DFT (PBE) gives ScNb (P-6m2, No. 187) ((1,1) superlattice) an average DOS within approximately ±0.4 eV of the Fermi level of 1.247 states/eV per atom. DFT (PBE) predicts that Pt3PdSi2Ge2 (Pm, No. 6) ((1,1) superlattice) has an average DOS within approximately ±0.4 eV of the Fermi level of 0.259 states/eV per atom. RPBE predicts that Mn2CoNiSi2 (P-3m1, No. 164) ((2,2) superlattice) has an average DOS within approximately ±0.4 eV of the Fermi level of 0.675 states/eV per atom, a DOS spin polarization near E_F of -14.58 % and a maximum atom-resolved spin moment of 2.405 Bohr magnetons. DFT (PBE) gives NiPdAgSn (P4/nmm, No. 129) ((1,1) superlattice) an average DOS within approximately ±0.4 eV of the Fermi level of 0.473 states/eV per atom. DFT (PBEsol) gives fcc Ca (Fm-3m, No. 225) an average DOS within approximately ±0.4 eV of the Fermi level of 1.186 states/eV per atom, a Drude ħω_p (rms average over x, y and z) of 4.106 eV and a direction-averaged ρλ of 11.81 10⁻¹⁶ Ω m². AM05 predicts that HfZrTi2Nb2N6 (P3m1, No. 156) ((2,2) superlattice) has an average DOS within approximately ±0.4 eV of the Fermi level of 0.385 states/eV per atom. DFT (PBEsol) gives ZrSnSe4 (P2/m, No. 10) (remark: doubtful) an average DOS within approximately ±0.4 eV of the Fermi level of 0.268 states/eV per atom. DFT (PBE) gives MoWN2 (P3m1, No. 156) ((2,2) superlattice) an average DOS within approximately ±0.4 eV of the Fermi level of 0.367 states/eV per atom.